crystal	space group	system	method	remark	result
zincblende SiGe	F-43m, cubic	complex of a substitutional B impurity at the Si site and F at an interstitial site, an ordered alloy, charge -1, spin 1/2, about C3v symmetry, nucleus: F with 1 B at 1.43 Å, part of the defect, 2.2 Å from the atom with the most spin	hybrid DFT (HSE06)	this charge is never the stable one; probably depends on the cell's size; in a test radical the isotropic part was over 25% off the all-electron value	isotropic ¹⁹F hyperfine coupling constant 422 MHz; ¹⁹F dipolar hyperfine coupling T (A∥ = A_iso + 2T) 17.7 MHz
bare RuO2(110)	-	ordered monolayer of the carboxylic acid C9H18O2 (R-COOH → RCOO* + H*, R = octyl, H* on a surface anion)	rev-vdW-DF2	this kind of calculation missed its lab check; r2SCAN+rVV10's magnetism here may be an artefact; at one density or more, not every molecule is bonded to the surface; at one density or more, protons moved, so the layer isn't quite the equation's product; at one density or more, without spin, though the layer may be magnetic	coverage Γ of lowest E per molecule (tested at 2.55, 3.4 and 5.1) 2.55 molecules/nm²
aqueous cleavage of the Ge-O bond of Ge(GeH3)3-OH (a cluster model of germanium) by F⁻	-	3 extra explicit H2O, [etchant] = 1 M, associative pathway	LC-ωPBE-D3(BJ)/SMD//B3LYP-D4	this method missed its lab check; in ωB97M-V/SMD it lies below a neighboring minimum, so is no barrier from that side	G(TS2) − G(separated reactants) for Ge–O bond breaking with H transfer at 25 °C 79.3 kJ mol⁻¹
gas-phase reaction HfCpCl3 + B(OH)(OSiH3)2 → Hf(OB(OSiH3)2)Cl3 + CpH	-	second reactant: a molecular model of boron's hydroxyl; surface modeled: silica	transition-state theory with Eckart tunneling on PBE0-D3(BJ)//ωB97X-D3(BJ)	not checked against measurements; another of the model's groups binds in the highest saddle, which may lie too low; part of the path wasn't followed, so the barrier may be higher	log10 rate constant (cm3 molecule-1 s-1, 100 °C, high-P limit) -25.3; log10 rate constant (cm3 molecule-1 s-1, 200 °C, high-P limit) -23.6; log10 rate constant (cm3 molecule-1 s-1, 300 °C, high-P limit) -22.4; log10 rate constant (cm3 molecule-1 s-1, 400 °C, high-P limit) -21.6
a-GaZnO (Ga:Zn = 1:1)	-	O atom (bonded to 2 Ga and 1 Zn at 1.84 to 1.99 Å) (the higher in coupling of 2 such), defect-free, melt-quenched sample 6	HSE06 on r2SCAN geometries	such values missed their lab check; a learned potential made the glass	nuclear quadrupole coupling constant C_Q of ¹⁷O 5.41 MHz
amorphous Ga-Zn oxide (Ga:Zn = 1:2)	-	Zn atom (bonded to 4 O; 3.60 Å from the defect) at interstitial H (charge -1; as H on metal; nearest metals Ga at 1.7 Å, Zn at 1.7 Å, Ga at 2.6 Å, Zn at 2.9 Å and Zn at 3.3 Å)	DFT (r2SCAN)	such values missed their lab check; a learned potential made the glass; usually not the lowest form at this charge	⁶⁷Zn NQCC (C_Q) -19.9 MHz; η (EFG) 0.81
H-covered, 2×2-reconstructed InP(001) surface	-	reaction In(CH3)3(g) + H* → In(CH3)2* + CH4(g) (exchange with a surface group; the molecule's C atom bonds to the surface group's H atom, and the rest of the molecule stays on the surface) at a surface P atom, one H adsorbed on each dimer, 1.39 nm² slab cell	r2SCAN+rVV10	not checked against measurements	energy of reaction from isolated reactants to isolated products, at the best site identified -1.75 eV; energy of reaction from isolated reactants to adsorbed products, before any product desorbs -1.91 eV; E_des (product) 0.23 eV
perovskite BaTiO3/BaZrO3 (111) superlattice	-	3 and 1 cation planes in turn, stress-free, space group Cm, pseudocubic axes a ≤ b ≤ c	PBEsol on r2SCAN+rVV10 geometries	this method missed its lab check; functionals give different space groups	clamped-ion permittivity ε_∞,a 5.91; b-axis optical permittivity 5.91; optical permittivity ε_∞ along c 5.77
monoclinic ZrO2	-	substitutional Mo impurity at the Zr site, charge 0, spin 1, about C1 symmetry, nucleus: O with 3 Zr at 2.17 to 2.27 Å, 1 Mo at 2.20 Å and 1 O at 2.50 Å, 2.2 Å from the atom with the most spin	DD-PBE0 on HSE06 geometries	-	isotropic hyperfine interaction with the oxygen-17 nucleus 1.19 MHz; anisotropic ¹⁷O hyperfine coupling constant b (A∥ = a + 2b) 1.95 MHz; ¹⁷O quadrupole coupling constant -1.77 MHz; local spin population from Voronoi analysis 0.022 electrons
transition state for the gas-phase protolysis reaction SiH2Cl2 + CH3C(O)OH → SiH2ClOC(CH3)(O) + HCl	-	singlet pathway	ωB97X-D3(BJ)	-	length of the breaking Si–Cl bond 2.26 Å; Si-Cl Mayer bond order (breaking bond) 0.79; length of the breaking H–O bond 1.01 Å; H-O Mayer bond order (breaking bond) 0.83; d(Si–O) of the forming bond 1.89 Å; Mayer bond order of the forming Si-O bond 0.62
wurtzite AlN	P63mc	Ge on Al's site next to a vacancy of Al, charge +1, spin 3/2, about Cs symmetry, nucleus: Al with 4 N at 1.87 to 1.90 Å, 4.61 Å from the atom with the most spin	PBEsol on HSE06 geometries	-	e²qQ/h of ²⁷Al 4.29 MHz; local spin population from Voronoi analysis 0.001 electrons
2H-MoSe2	-	substitutional Sc impurity at the Mo site	DD-RSH-CAM	this method missed its lab check on levels	ZPL of the conduction-band-to-defect transition (initial charge state 0) 1.09 eV; d_FC (electron capture, initial charge state 0) 0.03 eV; PL peak position for radiative electron capture by the 0 charge state 1.05 eV; PL FWHM (300 K, electron capture, initial charge 0) 0.10 eV
3C-SiC	F-43m	Sn on C's site, charge +3, 3 unpaired electrons, no free-carrier scattering, 1e20 defects/cm³	r2SCAN + T-matrix and Boltzmann transport	this method missed its lab check on dopants that give free carriers; the defect's scattering is probably a little low; leaves out scattering by the defect's spin or reorientation; may not be converged in the phonon mesh	phonon thermal conductivity at 300 K with mean free paths limited to 20 nm by boundary scattering 27.7 W/mK; phonon thermal conductivity at 300 K with mean free paths limited to 100 nm by boundary scattering 58.3 W/mK; phonon thermal conductivity at 300 K with mean free paths limited to 1000 nm by boundary scattering 92.4 W/mK
cubic CaF2	Fm-3m, cubic	substitutional O impurity at the F site, spin-polarized, total moment 1 μB at charge state 0 and 0 μB at charge state -1	DD-r2SCAN	such barriers missed their lab check, and real ones can be far lower	classical thermal barrier for electron capture from the 1D configuration-coordinate model, starting charge state 0 1.74 eV
interstitial H near the interface of amorphous HfO2 on amorphous Al2O3	-	1.0 Å into the amorphous Al2O3 from interface 1, bonded to 1 O at charge +1, bonded to 1 Al + 1 Hf at charge -1	hybrid DFT (HSE06)	one site in one model	total spin magnetization in charge state +1 0.00 Bohr magnetons; closest-neighbor bond length of the H atom, to O, charge state +1 0.984 Å; q_IAO(H), charge state +1 0.38 e
solid Tl(C12H28NP2S2) (C12H28NP2S2 has SMILES CC(C)P(=S)(N=P([S-])(C(C)C)C(C)C)C(C)C)	-	molecular crystal, space group P-1, 2 formula units per primitive cell	PBE0-D4//rev-vdW-DF2	the same calculation in rev-vdW-DF2 missed its lab check on differences between like compounds	sublimation energy at 0 K without ZPE 140.8 kJ mol⁻¹; ΔH_subl at T = 298 K 137.4 kJ mol⁻¹; ΔE_disp (D4 part of the static sublimation energy) 143.3 kJ mol⁻¹
Al7BN8	Cm	interstitial Ta, an ordered alloy	r2SCAN with HSE06 band edges	a lower state may be missing; the guest may have taken a host atom's site; spin-orbit coupling matters here, and is left out; less sure for a partly filled d or f shell; an unsure finite-size correction; the host's gap may be too narrow	(3+/5+) CTL above the VBM 0.76 eV; (3+/5+) CTL below the CBM 4.33 eV; (2+/3+) CTL above the VBM 2.70 eV; (2+/3+) CTL below the CBM 2.39 eV
2H-phase MoTe2 (P63/mmc) with 3.12% V-for-Mo substitution (dopant concentration 4.1×10²⁰ cm⁻³)	-	layered bulk, periodic dopants (q = 0), undoped r2SCAN+rVV10 cell, w/o SOC	r2SCAN on r2SCAN+rVV10 geometries	not checked against measurements	V character of the CBM 2.1 %; minority-minus-majority spin splitting of the conduction band minimum (CBM) 0.003 eV
cubic PtAl2	Fm-3m, cubic	Ta diffusion by exchange with a vacancy, on the Al sublattice, in a pair with one Al vacancy	DFT (r2SCAN)	this method missed its lab check	activation energy for diffusion with a frozen-in vacancy concentration 1.32 eV
amorphous multicomponent oxide with In, Ga and Zn cations in a mole ratio of 1:1:2	-	O atom (bonded to 1 In and 2 Zn; 3.07 Å from the defect) at an O vacancy (charge +2; the missing O was bonded to 2 In and 2 Zn; nearest metals Zn at 2.3 Å, In at 2.3 Å, In at 2.3 Å, Zn at 2.8 Å and Zn at 3.2 Å)	DFT (r2SCAN)	not checked against measurements; a learned potential made the glass; without the cell's charged background, about 0.2 eV higher per unit of positive charge; with the core hole its sign may differ	initial-state contribution to the O 1s binding energy shift from the average over O atoms in the defect-free film -0.03 eV; O 1s binding energy shift without final-state effects, relative to the same atom in the absence of the defect 0.46 eV
trigonal Ni2Al3	P-3m1, trigonal	Mn diffusion by exchange with a vacancy, on the Al sublattice, in a pair with one Al vacancy	optB86b-vdW on r2SCAN geometries	not checked against measurements; an upper bound; activation energies built on it missed their lab check	migration energy in the (001) plane 0.69 eV; upper-bound activation energy for migration in three dimensions 1.02 eV; peak energy of the highest impurity–vacancy exchange step, measured from the most strongly bound impurity–vacancy pair 0.69 eV
rhombohedral AlF3	-	substitutional Re impurity at the Al site	hybrid DFT (HSE06)	this charge state isn't settled	nearest-neighbour Re–F distance, charge state 0 1.99 Å; off-center distance of the Re dopant, charge state 0 0.00 Å; nearest-neighbour Re–F distance, charge state -1 2.08 Å; off-center distance of the Re dopant, charge state -1 0.00 Å; nearest-neighbour Re–F distance, charge state -2 1.92 Å; off-center distance of the Re dopant, charge state -2 1.05 Å
TiC	Fm-3m	interstitial Fe	DFT (r2SCAN)	not checked against measurements	solution energy of Fe relative to bulk Fe 5.92 eV
H interstitial in the interfacial region of Al2O3 on In-terminated (001) InP	-	0.3 Å into the InP from interface 2, the lower cation-terminated (001) face of InP against Al2O3, bonded to 1 O at charge +1, bonded to 1 O at charge -1, Fermi level at the VBM of InP, against H2 molecules	hybrid DFT (HSE06)	one site in one model; includes a wider rearrangement of the stack; the H stays a proton, with its electrons on the stack's own atoms; not checked against measurements	formation energy (q = 0) 0.08 eV